First-principles data

Compound	Space group	System	Method	Remark	Result
MgHg4STe2Se2	Pm	-	PBEsol	-	ΔHf -0.3 eV/atom
dilithium peroxide(010)	Pnma, no. 62	d_slab = 9.8 Å	HSE06	-	surface energy per unit area 0.6 J m⁻²
diantimony tritelluride	P-3m1, no. 164	atomically thin sheet, 1-layer	r2SCAN+D3(BJ)	-	avg. NN distance rNN 3.025 Å; thickness between the outermost atoms 7.375 Å; cell parameter a 4.261 Å
ordered Si0.5Sn0.375Ge0.125	P-43m, no. 215	gallium on the silicon site, 6.25% Ga-doped	r2SCAN	-	cell parameter a 5.905 Å; ⟨d⟩ from the doped site to its 4 NNs 2.570 Å; volumetric strain based on volume per atom 0.320 %
BaCaSb	P4/nmm, no. 129	-	PBEsol	-	ΔHf -0.9 eV/atom
ordered In0.8Al0.2P0.4Sb0.6(010)	Cm, no. 8	d_slab = 4.4 Å	HSE06	-	surface energy per unit area 0.4 J m⁻²
Pt5NiCu6(001)	Immm, no. 71	d_slab = 5.7 Å	PBEsol	-	avg. NN distance rNN 2.547 Å; extent of the slab's atomic coordinates along the surface normal 3.739 Å; shortest nearest-neighbor distance 2.528 Å
CrIr(11-20)	P-6m2, no. 187	d_slab = 9.3 Å	HSE06	-	work function Φ 4.7 eV
ordered In1.5Al0.5NAs	Cm, no. 8	-	r2SCAN+rVV10	-	near-Fermi-level density of states (DOS, window half-width ≈ 0.2 eV) 0.120 states/eV per atom
Zr2TiSn2Se10	C2/m, no. 12	atomically thin sheet, 2L	LDA	-	CBM depth below vacuum 5.7 eV
ordered Cd0.125Zn0.875O	Amm2, no. 38	-	HSE06	-	theoretical width of the largest electronic gap close to EF 2.215 eV; theoretical occupied-unoccupied gap 2.215 eV
Co7Cu	Fm-3m, no. 225	neutral copper-site vacancy, 32-atom simulation cell	r2SCAN+rVV10	doubtful	net spin magnetization integrated over the cell 52.1 μB
Nb6CoRh	Pm-3, no. 200	-	HSE06	-	bulk modulus 220 GPa
pentavanadium octasulfide	C2/m, no. 12	rhenium on the sulfur site (site 1 of 3), 1/16 substitution	HSE06	doubtful	theoretical width of the largest electronic gap close to EF 0.297 eV; theoretical occupied-unoccupied gap 0.297 eV; net spin magnetization integrated over the cell 9 μB; highest spin magnetic moment among all atomic sites 1.876 μB
MoO3-II	P21/m	Te substituting for Mo, 1 in 8	r2SCAN+rVV10	-	ΔE_sub 5.7 eV
PdAuIn4(101)	P4/mmm, no. 123	d_slab = 3.7 Å	r2SCAN	-	avg. NN distance rNN 2.714 Å; extent of the slab's atomic coordinates along the surface normal 1.614 Å; shortest nearest-neighbor distance 2.689 Å